Simulation summary

compound	system	method	remark	result
gaseous dimethoxydimethylsilane (SiMe2(OMe)2)	C atom (bonded to 3 H and Si; one of 2 alike), isolated molecule	RPBE ΔSCF on r²SCAN+rVV10 geometries	-	C 1s ionization potential (IP, relative to vacuum, aligned to one experimental line) 289.89 eV; C 1s BE shift from C with 4 bonded H neighbors in CH₄ vapor -0.95 eV
β-Si₃N₄(0001) covered with NH₂ (6.0 nm⁻²) and NH (6.0 nm⁻²)	band of the antisymmetric deformation of CH3 bonded to N (12 modes per cell) at the reacting site after the step N-H* + Hf(NMe2)4 → N-Hf(NMe2)3* + HNMe2, slab model with a cell area of 1.5 nm²	r²SCAN+rVV10	such values missed their lab check in r2SCAN+rVV10; the product may have lower forms	harmonic vibrational frequency of the band's lowest mode 1453 cm-1; ω_harm (highest mode of the band) 1502 cm-1; harmonic wavenumber for polarization perpendicular to the surface 1489 cm-1; band position (harmonic, electric vector parallel to the surface) 1475 cm-1
V_O near the a-SiO₂/a-InGaZnO₄ interface, model 2	interface 1, depth 0.5 Å into a-InGaZnO₄, CN(In) = 1, CN(Si) = 1, CN(Zn) = 1	DFT-HSE06	one site in one model; one charge is only metastable; the glass itself may hold the carrier; includes a wider rearrangement of the stack; not converged with the cell's size; a lower structure may be missing; this method missed its lab check; includes rebonding	mass-weighted atomic displacement on charge capture or emission, ΔQ (+2/0) 13.8 amu^½ Å
V-substituted 2H-WS₂ (P63/mmc, 2% of W replaced, N_V = 3.7×10²⁰ cm⁻³)	layered crystal in bulk form, neutral dopant superlattice, r2SCAN+rVV10 cell parameters of the undoped host, SOC excluded	r²SCAN on r²SCAN+rVV10 geometries	the same calculation in HSE06 missed its lab check	rigid-band optical mass of the undoped host at the same hole density 0.712 m_e; unscreened ħω_p (undoped host, rigid bands, same hole concentration) 0.844 eV
surface reaction CCHCHO_ads → CCHCO_ads + H_ads on single-crystal Ru(0001)	-	rev-vdW-DF2	not checked against measurements	ΔrE for separately adsorbed species -0.19 eV
reaction CN* → C* + N* on Si-terminated CoSi₂(111)	-	rev-vdW-DF2	this method missed its lab check; a much lower path may exist	activation barrier relative to the adsorbed reactant 2.29 eV
the gas-phase dissociation ZrCp(NH2)2 → Zr(NH2)2 + Cp	-	B2GP-PLYP-D3(BJ)//ωB97X-D3(BJ)	not checked against measurements; a ground state's spin is unsure	bond dissociation energy D_0 4.79 eV
hydroxylated ZrO₂(-111) in the monoclinic phase, with 4.5 bridging OH/nm²	reaction O-H* + Ru(EtCp)(NC4H4) → O-Ru(NC4H4)* + EtCpH (Ru(EtCp)(NC4H4) = (ethylcyclopentadienyl)(pyrrolyl)ruthenium), 1.33 nm² periodic slab model	r²SCAN+rVV10	-	H–C separation at the saddle point for the bond that forms 1.27 Å; Ru–O separation at the saddle point for the bond that forms 1.97 Å; dTS(O–H) of the bond cleaved in the reaction 1.35 Å; lower bound on the imaginary frequency of the transition state 932 cm-1